{"formula": "TiWCN", "sg": "P3", "xc": "r²SCAN", "density of states N(E) averaged over approximately E_F ± 0.4 eV [states/eV per atom]": 0.332}
{"formula": "LaPd2ZnHg", "sg": "F222", "xc": "BEEF-vdW", "density of states N(E) averaged over approximately E_F ± 0.4 eV [states/eV per atom]": 0.552, "mixing energy relative to LaPd2Zn2 and LaPd2Hg2 in the I4/mmm structure [meV/atom]": 19.06}
{"formula": "WAl5", "sg": "P6_322", "xc": "vdW-DF2", "density of states N(E) averaged over approximately E_F ± 0.4 eV [states/eV per atom]": 0.193}
{"formula": "SrPd2As4", "sg": "I4/mmm", "xc": "OFR2", "density of states N(E) averaged over approximately E_F ± 0.4 eV [states/eV per atom]": 0.351}
{"formula": "Mg4CuIn", "sg": "C2/c", "case": "lithium at the magnesium position (Li_Mg) (13-fold site), 1 in every 16 substituted", "xc": "r²SCAN", "density of states N(E) averaged over approximately E_F ± 0.4 eV [states/eV per atom]": 0.333}
{"formula": "layered perovskite Sr2RuO4", "sg": "I4/mmm", "case": "Y substituting for Ru, 1 in 5", "xc": "HSE", "density of states N(E) averaged over approximately E_F ± 0.4 eV [states/eV per atom]": 0.246}
{"formula": "AuCu3-type UAl3", "case": "indium at the aluminum position (In_Al), 1 in every 24 substituted", "xc": "HSE", "remark": "not the ground state", "density of states N(E) averaged over approximately E_F ± 0.4 eV [states/eV per atom]": 0.388, "spin polarization near the Fermi level [%]": 12.30, "net spin magnetisation per cell [μB]": 24.33, "largest on-site spin moment [μB]": 2.439}
{"formula": "NiSb2", "sg": "Pa-3", "xc": "r²SCAN", "density of states N(E) averaged over approximately E_F ± 0.4 eV [states/eV per atom]": 0.327}
{"formula": "FePt2Ni", "sg": "P4/mmm", "xc": "OFR2", "density of states N(E) averaged over approximately E_F ± 0.4 eV [states/eV per atom]": 0.832, "spin polarization near the Fermi level [%]": -52.44, "largest on-site spin moment [μB]": 3.242}
{"formula": "Hf5Ru6Sn", "sg": "Immm", "xc": "r2SCAN+SOC", "density of states N(E) averaged over approximately E_F ± 0.4 eV [states/eV per atom]": 0.155}
{"formula": "La6AuGa", "sg": "C2/m", "case": "germanium at the gallium position (Ge_Ga), 1 in every 4 substituted", "xc": "r²SCAN", "density of states N(E) averaged over approximately E_F ± 0.4 eV [states/eV per atom]": 0.965}
{"formula": "TaWMo3", "sg": "I4mm", "xc": "MS0", "density of states N(E) averaged over approximately E_F ± 0.4 eV [states/eV per atom]": 0.424}
{"formula": "TiNi9Si2", "sg": "P4/mmm", "xc": "LDA", "density of states N(E) averaged over approximately E_F ± 0.4 eV [states/eV per atom]": 0.612}
{"formula": "Nb2PN", "sg": "P63/mmc", "case": "Se substituting for P, 25% Se", "xc": "SCAN", "density of states N(E) averaged over approximately E_F ± 0.4 eV [states/eV per atom]": 0.515}
{"formula": "Mg4YAu5", "sg": "P4/mmm", "xc": "GGA-PBEsol", "density of states N(E) averaged over approximately E_F ± 0.4 eV [states/eV per atom]": 0.381}
{"formula": "NiAl3", "sg": "Pmmm", "case": "germanium at the aluminum position (Ge_Al) (next to 10 Al and 2 Ni), 1 in every 24 substituted", "xc": "optB88-vdW", "density of states N(E) averaged over approximately E_F ± 0.4 eV [states/eV per atom]": 0.380}
{"formula": "NiSi", "sg": "Pmmn", "xc": "MS0", "density of states N(E) averaged over approximately E_F ± 0.4 eV [states/eV per atom]": 0.257}
{"formula": "AlB2-type YSi2", "case": "arsenic at the silicon position (As_Si), 12.5% As-doped", "xc": "r²SCAN", "density of states N(E) averaged over approximately E_F ± 0.4 eV [states/eV per atom]": 0.459}
{"formula": "TiAl3", "sg": "I4/mmm", "case": "gold at the aluminum position (Au_Al) (site 5 of 5), 2.08% Au-doped", "xc": "GGA-PBEsol", "density of states N(E) averaged over approximately E_F ± 0.4 eV [states/eV per atom]": 0.409}
{"formula": "ZrTa2C3", "sg": "C2/c", "xc": "TM", "density of states N(E) averaged over approximately E_F ± 0.4 eV [states/eV per atom]": 0.286}
{"formula": "Hf2Pd3In", "sg": "P-3m1", "xc": "WC", "density of states N(E) averaged over approximately E_F ± 0.4 eV [states/eV per atom]": 0.633}
{"formula": "Pb2HfNbO6", "sg": "I4mm", "case": "neutral niobium on the lead site (Nb_Pb), 30-atom host supercell", "xc": "GGA-PBEsol", "density of states N(E) averaged over approximately E_F ± 0.4 eV [states/eV per atom]": 0.297}
{"formula": "Cu3Au-type MnNi3", "case": "platinum at the nickel position (Pt_Ni), 1 in every 24 substituted", "xc": "r2SCAN+rVV10", "density of states N(E) averaged over approximately E_F ± 0.4 eV [states/eV per atom]": 0.663, "spin polarization near the Fermi level [%]": -24.81, "net spin magnetisation per cell [μB]": 44.02, "largest on-site spin moment [μB]": 3.637}
{"formula": "Hf2Ta3VC6", "sg": "P3m1", "case": "neutral carbon vacancy (Vac_C) (site 2 of 6), 48-atom host supercell", "xc": "HISS", "density of states N(E) averaged over approximately E_F ± 0.4 eV [states/eV per atom]": 0.224}
{"formula": "SrTaIr2Al", "sg": "I-4m2", "case": "neutral Al-on-Ir antisite, 25-atom cell", "xc": "LDA", "density of states N(E) averaged over approximately E_F ± 0.4 eV [states/eV per atom]": 0.728}
{"formula": "SrYPb6", "sg": "Fm-3m", "case": "neutral strontium on the lead site (Sr_Pb), 32-atom host supercell", "xc": "GGA-PBEsol", "density of states N(E) averaged over approximately E_F ± 0.4 eV [states/eV per atom]": 0.460}
{"formula": "CaPt4P2", "sg": "P42/mnm", "case": "neutral Pt vacancy, 28-atom cell", "xc": "HSE", "density of states N(E) averaged over approximately E_F ± 0.4 eV [states/eV per atom]": 0.348}
{"formula": "MgSc3Ru2", "sg": "P4/mmm", "case": "platinum at the ruthenium position (Pt_Ru), 1 in every 8 substituted", "xc": "TM", "density of states N(E) averaged over approximately E_F ± 0.4 eV [states/eV per atom]": 0.529}
{"formula": "Sr3Si5", "sg": "P31m", "case": "neutral silicon vacancy (V_Si) (8-fold site), 48-atom host supercell", "xc": "r2SCAN+SOC", "density of states N(E) averaged over approximately E_F ± 0.4 eV [states/eV per atom]": 0.286}
{"formula": "TiIrCuAl6", "sg": "P4mm", "case": "neutral Ti-on-Ir antisite, 36-atom cell", "xc": "LDA", "density of states N(E) averaged over approximately E_F ± 0.4 eV [states/eV per atom]": 0.473}
{"formula": "LaPdSi", "sg": "P2_13", "case": "barium at the lanthanum position (Ba_La), 12.5% Ba-doped", "xc": "HSE", "density of states N(E) averaged over approximately E_F ± 0.4 eV [states/eV per atom]": 0.413}
{"formula": "Fe5Sn", "sg": "P-3m1", "xc": "GGA-PBEsol", "density of states N(E) averaged over approximately E_F ± 0.4 eV [states/eV per atom]": 0.790, "spin polarization near the Fermi level [%]": -20.51, "largest on-site spin moment [μB]": 2.473}